crystal & symmetry & system & theory & electron work function [eV] \\
\hline
hexagonal Sc$_{5}$Pb$_{3}$ & P6$_{3}$/mcm & (11-22) surface plane & r2SCAN & 3.7 \\